Calculated properties

crystal, space group, theory, result
SrIrN, "P42/mmc, No. 131", r²SCAN, ρph(300 K) along the best-conducting direction (r2SCAN) 2.99 micro-ohm cm; maximum-to-minimum directional resistivity ratio from the r²SCAN functional 19.78; phonon-limited resistivity at 77 K from the Ziman formula (r2SCAN) 0.51 micro-ohm cm; r2SCAN phonon-limited TCR at 300 K 0.50 % per K; electron mean free time in the Drude model at 300 K 36.5 fs; r2SCAN plasma frequency 5.53 eV
CaIr2Si2, "I4/mmm, No. 139", r²SCAN, ρph(300 K) along the best-conducting direction (r2SCAN) 8.82 micro-ohm cm; maximum-to-minimum directional resistivity ratio from the r²SCAN functional 1.5; phonon-limited resistivity at 77 K from the Ziman formula (r2SCAN) 1.38 micro-ohm cm; r2SCAN phonon-limited TCR at 300 K 0.40 % per K; Drude relaxation time at 300 K (r2SCAN) 20.7 fs; r2SCAN plasma frequency 4.56 eV